Computed values

r2SCAN+rVV10 run on Ru(0001) surface with a 1/4 ML p(2×2) oxygen adlayer in hcp hollow sites, surface Ru atom (bonded to O and 9 Ru, and to Cl of the adsorbate; 1.1 Å below the adsorbate-free surface's top heavy atom; one of 2 alike) beside intact adsorbed MoOCl4, at a coverage of 0.99/nm² (remark: at best metastable, as a reacted form is lower) finished: bond length d(Ru-O) = 2.03 Å, shortest Ru–Ru bond = 2.58 Å, maximum Ru–Ru bond length = 2.85 Å, ruthenium–chlorine bond distance to the adsorbate = 2.45 Å